First-principles data

MgCd2Se2Te (space group Imm2)
functional: r2SCAN+rVV10
formation energy from the elements: -0.85 eV atom⁻¹

Al5As4Ga3P4 (space group R3m)
functional: PET-OMAD-S (machine-learned potential)
formation energy from the elements: -0.44 eV atom⁻¹

Pt6Si3Ge (space group C2/m)
functional: DFT (r2SCAN)
formation energy from the elements: -0.62 eV atom⁻¹

intermetallic Hf3Nb3Au2 (space group R32)
functional: DFT (PBEsol)
formation energy from the elements: -0.28 eV atom⁻¹

AsCaMgSbSr (space group Cmc21)
functional: PET-OMat-S (machine-learned potential)
formation energy from the elements: -1.00 eV atom⁻¹

AsB4N2P (space group Pmm2)
functional: DFT (LDA)
formation energy from the elements: -0.28 eV atom⁻¹

stannite Ag2CoS4Sn
functional: PET-OMat-S (machine-learned potential)
remark: not the ground state
formation energy from the elements: -0.23 eV atom⁻¹

B2NP (space group Pmn21)
functional: DFT (r2SCAN)
formation energy from the elements: -0.36 eV atom⁻¹